Crystal & Case & Method & Remark & Energy relative to adsorbed O [eV] \\
\hline
subsurface O_i in RuAl(100) (Al termination) & the most weakly bound atom of an adsorbed layer of 5.6 O atoms/nm² (4 per cell), with the others left on the surface, most stable site 2.15 to 4.3 Å deep & r2SCAN+rVV10 on rescaled rev-vdW-DF2 geometries & the same calculation in rev-vdW-DF2 missed its lab check on pure metals & 2.83 \\